Task: estimate the harmonic transition-state theory on optB88-vdW//rev-vdW-DF2 result for the reaction Ru(dmbd)(CO)3* → Ru(dmbd)(CO)2* + CO* on Al-terminated RuAl(100) precovered with 1.9 CH3CH(CH2)CH3 per nm² (1.61 nm² cell, dmbd: 2,3-dimethylbutadiene) (remark: the same calculation in rev-vdW-DF2 missed its lab check on clean surfaces' barriers; the saddle has no imaginary mode on a rigid slab; any barrier to entering the layer is left out; may be too fast, as any rise to the separated fragments isn't counted).
Answer: log10 of the reaction probability per collision from the gas (300 °C, if the layer doesn't block it) 0.0

Q: What does harmonic transition-state theory on RPBE//rev-vdW-DF2 give for Mo(CH<sub>2</sub>CHCHCH<sub>2</sub>)<sub>3</sub>* → Mo(CH<sub>2</sub>CHCHCH<sub>2</sub>)<sub>2</sub>(CH<sub>2</sub>CHCHCH)* + H* on Mo(110) precovered with 11.4 H/nm² (supercell area of 1.75 nm²) (remark: the barrier may be far too high, as the path may not begin at the reactant's lowest pose; may be too fast, as any rise to the separated fragments isn't counted)?
A: The log10 of the reaction probability per collision from the gas (300 °C, if the layer doesn't block it) is -14.5.

Task: estimate the harmonic transition-state theory on r²SCAN+rVV10//rev-vdW-DF2 result for bond scission in Ir(CH<sub>2</sub>CHCH<sub>2</sub>)(CO)<sub>3</sub>* to give Ir(CO)<sub>3</sub>* and CH<sub>2</sub>CHCH<sub>2</sub>* on Ir(111) with a pre-existing NH adlayer of density 5.6 nm⁻² (supercell area of 1.61 nm²) (remark: the same calculation in rev-vdW-DF2 missed its lab check on clean surfaces' barriers; the layer has a lower arrangement that the search missed; the barrier may be far too high, as the path may not begin at the reactant's lowest pose; the layer rearranges into a higher form than its reference, and a lower one may exist; the search may have missed a lower arrangement of the layer; the barrier may be far too high, as the top wasn't joined to the reactant; no saddle, as the path falls straight to the products; may be too fast, as any rise to the separated fragments isn't counted).
Answer: log10 of the reaction probability per collision from the gas (300 °C, if the layer doesn't block it) 0.0

Task: estimate the harmonic transition-state theory on optB88-vdW//rev-vdW-DF2 result for the dissociation of adsorbed SiH<sub>2</sub>I<sub>2</sub> into adsorbed SiH<sub>2</sub>I and I on Br-covered, Si-terminated tetragonal MoSi<sub>2</sub>(112) (6.5 Br nm⁻²) (supercell area of 1.24 nm²) (remark: the same calculation in rev-vdW-DF2 missed its lab check on clean surfaces' barriers; the layer has a lower arrangement that the search missed; the barrier may be too high, as the path starts above the reactants' lowest state; the surface itself rearranges; the layer rearranges into a higher form than its reference, and a lower one may exist).
Answer: log10 of the reaction probability per collision from the gas (300 °C, if the layer doesn't block it) -19.0